DFT results

- Zr4Ti2WBi (Amm2): r²SCAN+SOC cell volume per atom 20.8 Å³/atom